Computed values

monoclinic Cs2Cu3ZrF12 (P2_1/m, No. 11); r2SCAN+U; average QTAIM atomic volume of Cs: 36.2 Å3; average QTAIM atomic volume of Cu: 9.1 Å3; average QTAIM atomic volume of Zr: 9.6 Å3; average QTAIM atomic volume of F: 14.4 Å3
tetragonal EuRuB (P4/nmm, No. 129); r2SCAN+rVV10; resistivity–mean free path product along the worst axis: 112 ×10⁻¹⁶ Ω m²; spin polarisation of the current: -13 %
trigonal Cs3Eu2Cl9 (P-3m1, No. 164); r2SCAN+rVV10; local magnetic moment on Eu: 6.10 μB
cubic LaCu7O12 (Im-3, No. 204); r²SCAN; average QTAIM atomic volume of La: 15.5 Å3; average QTAIM atomic volume of Cu: 7.9 Å3; average QTAIM atomic volume of O: 10.2 Å3
monoclinic Ba2VO3(PO4) (Cm, No. 8); r²SCAN; linear pressure coefficient of Eg: 16.6 meV/GPa; theoretical dE_g/d ln V: -0.76 eV; theoretical slope of the minimum direct gap vs. ln(V/V0): -0.79 eV; B: 46.1 GPa
orthorhombic Cd3TeSe2 (Fdd2, No. 43); r2SCAN+rVV10; energy separation ΔE to the next valence band: 0.00 eV
tetragonal Nb5Cu4Si4 (I4/m, No. 87); r²SCAN; interband imaginary permittivity ε″ at 0.5 eV: 53; interband imaginary permittivity ε″ at 0.75 eV: 42; interband imaginary permittivity ε″ at 1 eV: 37; interband imaginary permittivity ε″ at 1.25 eV: 35; interband imaginary permittivity ε″ at 1.5 eV: 28; interband imaginary permittivity ε″ at 2 eV: 20
panichiite (ammonium stannic chloride); r2SCAN+rVV10; bulk modulus K: 17 GPa [experimental value: bulk modulus 13.6 GPa (single crystal, 292 K, from single-crystal elastic constants)]